Computed values

[r2SCAN] RbPt(SO4)2 (P-1), at 300 K: Λ_median of heat-carrying phonons = 6.1 nm, median heat-carrier speed = 1.7 km/s, τ_median of heat-conducting phonons = 3.8 ps
[r2SCAN] Y2ScAlO6 (P21/c), at 600 K: Λ_median of heat-carrying phonons = 22 nm, median heat-carrier speed = 4.0 km/s, τ_median of heat-conducting phonons = 4.2 ps
[r2SCAN+rVV10] Ca4MgSe5 (R-3m), at 300 K: Λ_median of heat-carrying phonons = 17 nm, median heat-carrier speed = 2.4 km/s, τ_median of heat-conducting phonons = 7.7 ps
[r2SCAN] Mg3NF3 (Pm-3m), at 300 K: Λ_median of heat-carrying phonons = 34 nm, median heat-carrier speed = 4.6 km/s, τ_median of heat-conducting phonons = 7.0 ps
[r2SCAN] ZnZrNb2O8 (P2), at 600 K: Λ_median of heat-carrying phonons = 5.1 nm, median heat-carrier speed = 2.8 km/s, τ_median of heat-conducting phonons = 1.7 ps
[r2SCAN+rVV10] CrMo2Se2S4 (R3m), at 300 K: Λ_median of heat-carrying phonons = 140 nm, median heat-carrier speed = 3.5 km/s, τ_median of heat-conducting phonons = 30 ps
[r2SCAN+U] Na2MnCl4 (Pbam), at 300 K: Λ_median of heat-carrying phonons = 4.8 nm, median heat-carrier speed = 2.1 km/s, τ_median of heat-conducting phonons = 2.2 ps
[r2SCAN+rVV10] RbLaSeS (R3m), at 600 K: Λ_median of heat-carrying phonons = 9.4 nm, median heat-carrier speed = 1.8 km/s, τ_median of heat-conducting phonons = 4.9 ps